1. trigonal SSeW (space group P3̄m1), 2D sheet, thickness of 3 layers: r2SCAN+D3(BJ) average nearest-neighbor distance ⟨dNN⟩ 2.450 Å, thickness between the outermost atoms 16.01 Å, average layer spacing d_avg 6.391 Å
2. Ni2HfTiO6 (space group R3): DFT (r2SCAN) net magnetic moment μ 0.4 Bohr magnetons per atom
3. tetragonal bismuth oxyselenide (space group I4/mmm), (101) surface plane, film thickness 7.5 Å: DFT (r2SCAN) ionisation energy 5.0 eV [expt.: Bi2O2Se (I4/mmm): ionisation energy = 5.1 eV (n-type, valence band level)]
4. orthorhombic CaPSY (space group Pmmm), neutral point defect V_Ca, -1.6% biaxial strain in the (100) plane of the ordered structure, 32-atom supercell, referenced to the pure elements: PET-OMAD-S (machine-learned potential) defect formation energy 5.0 eV
5. KNaSbNbO6 (space group F-43m), neutral Na-on-Nb antisite, 40-atom cell, from the pure elements: DFT (r2SCAN) defect formation energy 13.5 eV
6. cerium monotelluride, thin film exposing the (110) face, thickness ~8 Å, Y replacing the outermost Ce atoms: DFT (LDA) DOS within ~0.2 eV of EF 2.119 states/eV per atom, near-EF spin polarization 55.73 %, max. atomic spin moment ms 0.773 Bohr magnetons
7. tetragonal lanthanum iridium phosphide (LaIrP) (space group I4₁md), (110) surface plane, film thickness 7.3 Å: DFT (r2SCAN) DOS within ~0.2 eV of EF 0.470 states/eV per atom
8. Fe9Co7 (space group Pm-3m): DFT-PBE unit cell dimension a 5.707 Å
9. monoclinic Ge₁₈PbSi (space group Pm): PET-MAD-S 1.6 (machine-learned potential) transverse elastic wave velocity in the polycrystal 2.509 km/s, Debye temperature derived from elastic moduli 289.0 K
10. monoclinic gallium aluminum arsenide (Ga₃Al₂As₅) (space group Cm), point defect Si_Ga (site 1 of 3), 1/9 substitution: WC theoretical largest energy gap near the Fermi level 0.431 eV, theoretical HOMO-LUMO gap 0.000 eV [expt.: Al0.40Ga0.60As (alloy, F-43m): band gap = 1.92 eV (film, 296 K, band-edge photoluminescence peak energy, composition by AES)]
11. LiNbO3-type lithium tantalate, point defect Zn_Li, 1/8 substitution: DFT-PBE (remark: doubtful) M_tot per cell 0.228 Bohr magnetons, max. atomic spin moment ms 0.054 Bohr magnetons
12. B20 nickel monosilicide (space group P2₁3), (001) surface plane, film thickness 6.7 Å: r2SCAN+rVV10 work function φ 4.7 eV [expt.: NiSi (Pnma): work function = 4.82 eV]
13. monoclinic S₂Se₂SnZr (space group Pm), 2D sheet, thickness of 2 layers: DFT (r2SCAN) DOS within ~0.2 eV of EF 0.123 states/eV per atom
14. hexagonal hafnium nickel antimonide (HfNi₂Sb) (space group P6₃/mmc), (101̄0) surface plane, film thickness 11.0 Å: RPBE (remark: doubtful: it includes the strain energy of another functional's geometry) E_surf 2.0 J/m^2
15. cubic magnesium oxide (space group F4̄3m), neutral point defect V_O, oxygen-rich, 32 atoms/cell: SevenNet-0 (machine-learned potential) defect formation energy 6.1 eV
16. rhombohedral titanium vanadium aluminum oxide (TiVAl₂O₆) (space group R3̄): DFT-PBEsol unit cell dimension a 4.958 Å, lattice parameter c 14.12 Å